Simulation summary

1. ScAl₅N₆ (C2/m), ε_[010] = -2%, uniaxial: hybrid DFT (HSE06) calculated smallest direct gap 4.797 eV
2. ordered Sn₀.₂₅Si₀.₅Ge₀.₂₅O₂ (P-4m2): HSE03 calculated smallest direct gap 4.946 eV
3. Al2PAs (P3m1): PBE0 calculated smallest direct gap 3.316 eV
4. Ge₂BiSbTe₅ (R3m), biaxially strained by -1.5% in the (0001) plane: r²SCAN+rVV10 (remark: doubtful: the gap is so narrow that the bands may be crossed or inverted) calculated smallest direct gap 0.302 eV
5. MoSSe, freestanding sheet: HSEsol calculated smallest direct gap 2.100 eV
6. Rb₄SnO₄ (P-1), ε_[100] = +3%, uniaxial: PBEsol0 calculated smallest direct gap 4.393 eV
7. CaFCl (P63/mmc), +0.75% uniaxial strain along [1-100]: HSE06@PBE calculated smallest direct gap 7.165 eV
8. LiF (F-43m): hybrid DFT (HSE06) calculated smallest direct gap 10.32 eV; vs observed: LiF (Fm-3m): band gap 14.4 eV
9. ordered MoSe₁.₂₅S₀.₇₅ (Cm), ε_[010] = +1%, uniaxial: HSE06@PBE calculated smallest direct gap 1.889 eV
10. CdZnS2 (P-3m1): PW91 calculated smallest direct gap 1.002 eV
11. Cu2InAlSe4 (I-4): revPBE calculated smallest direct gap 0.423 eV
12. BaCa₂Ti₃O₉ (Cmmm), 6 GPa: DFT (r2SCAN) calculated smallest direct gap 2.547 eV